When Ga2BiSb (I-42d, no. 122) is calculated with r2SCAN+rVV10, with independent particles, the film extinction coefficient at 365 nm is 2.57 and the n (film, λ = 365 nm) is 4.00. We ran r2SCAN, with independent particles on Hf3Ta2Si3B (P63/mcm, no. 193) and found that its film extinction coefficient at 365 nm is 2.43 and its n (film, λ = 365 nm) is 2.85. When MnB4 (Pnnm, no. 58) is calculated with r2SCAN, with independent particles, the film extinction coefficient at 365 nm is 2.22 and the n (film, λ = 365 nm) is 3.48. We ran r2SCAN, with independent particles on Y4GaN3 (P63/mmc, no. 194) and found that its film extinction coefficient at 365 nm is 1.10 and its n (film, λ = 365 nm) is 2.13.